Computed values

Crystal, Method, Remark, Result
Pm-3m PrHg(110) on F-43m CdSe(110), r2SCAN+rVV10, -, shortest distance across 2.75 Å; interface dipole -1.04 eV
tetragonal AgInS2(110) on top of rhombohedral MgAl2Se4(0001), r2SCAN+rVV10 with HSE06 band edges, -, valence offset (film less substrate) -0.83 eV; conduction offset (film less substrate) -1.33 eV
film of TaN(10-10) [P-6m2] on monoclinic As2Se3(010), r2SCAN+rVV10, this method failed a lab check: work of separation, work of separation 0.44 J/m²
film of PdGe on GaN(0001), r2SCAN with HSE06 band edges, this method failed its lab check, electron barrier 1.15 eV; hole barrier 2.00 eV
I41/amd ZrSiO4(100) on F-43m BeS(111)B, r2SCAN+rVV10, -, work of separation 1.12 J/m²; shortest distance across 1.55 Å; interface dipole -1.71 eV
film of Lu3Si5 on 6H-SiC(000-1), r2SCAN, -, interface energy 1.28 J/m²
a-P2Ti2O9–GaN interface, r2SCAN, a learned potential made the glass, insulator density 2.395 g/cm³; insulator's optical permittivity 2.938
film of MAX-phase Ti2GaN(0001) on cubic CsCl(110), r2SCAN+rVV10, -, shortest distance across 2.52 Å; interface dipole 3.39 eV
Fd-3m Si(100) on Pa-3 FeS2(100), r2SCAN+rVV10 with HSE06 band edges, -, valence offset (film less substrate) 1.20 eV; conduction offset (film less substrate) 0.07 eV
"Lu5Si3 on Si(001), with segregated Al", r2SCAN, -, interface energy 0.77 J/m²
amorphous Sc0.9Ti0.1O1.55 on GaN, dielectric-dependent PBE0, a learned potential made the glass, calculated insulator gap 5.872 eV
film of cubic Fe(110) on delafossite PtCoO2(01-12), r2SCAN+rVV10, -, work of separation 3.56 J/m²; shortest distance across 2.03 Å; contact potential -0.08 eV
Pm-3m RuAl(100) on I4/mmm Ba2SnO4(001), r2SCAN+rVV10, this method failed a lab check: work of separation, work of separation 1.38 J/m²
tetragonal NaMgAs(001) on top of tetragonal SrTiN2(001), r2SCAN+rVV10 with HSE06 band edges, -, valence offset (film less substrate) 0.39 eV; conduction offset (film less substrate) 0.23 eV
In3Mo on amorphous HfO2, r2SCAN, a learned potential made the glass; this method failed a lab check: effective work function on HfO₂, effective work function 3.971 eV
orthorhombic Ca2Si(011) on top of eulytine-type Bi4Ge3O12(110), r2SCAN+rVV10 with HSE06 band edges, -, valence offset (film less substrate) 2.84 eV